Calculated properties

V_O^0 (site 3 of 4) in Bi2TiWO8 (space group C2, #5) (supercell size: 24 atoms, reference: pure elements) was studied in DFT-LDA (remark: doubtful: it includes the strain energy of another functional's geometry), where its E_f equals 4.78 eV.